single gas-phase pair of neutral Co and Ru atoms, lowest potential curve found, separated-atom asymptote set to zero
functional: scalar-relativistic MP2
remark: not checked against measurements
E_int at R = 0.7 Å: 540.4 eV
E_int at R = 0.8 Å: 303.0 eV
E_int at R = 1.1 Å: 58.69 eV

gas-phase reaction AlEt3 + NH3 → AlEt2(NH2) + C2H6
functional: r²SCAN-D4//PBE0-D3(BJ)
remark: not checked against measurements; the barrier from the reactants' complex may be much higher
enthalpy of activation at 298 K (one step, relative to separated reactants): -8.1 kJ/mol